Crystal	Space group	System	measured	Functional	Conduction band minimum below the vacuum level [eV]
rock-salt BrCs	-	(001) surface plane, 14.4 Å film	-	revPBE+D3(BJ)	1.07
ordered Cd0.5Zn0.5Se	#156	(11-20) surface plane, 6.2 Å film	-	HSE06@PBE	3.62
FLi	-	(110) surface plane, 4.3 Å film	FLi (Fm-3m): electron affinity 1 eV (nanostructure, 15 nm nanocrystalline film on Si(001), not epitaxial, (e)	GGA-PBE	1.22
CaCl2	#225	(110) surface plane, 9.4 Å film	-	GGA-PBE	1.67
rhombohedral Sb	#166	(0001) surface plane, 3.7 Å film	-	PBE+SOC	4.16
InGaNAs	P3m1	(11-20) surface, 7.6 Å film	-	r2SCAN meta-GGA	4.55
Pb3S5Sn2	#12	(010) surface plane, 5.8 Å film	-	PBE0@PBE	2.21
LaYS3	P3m1	(11-20) surface, 9.0 Å film	-	GGA-PBEsol	2.72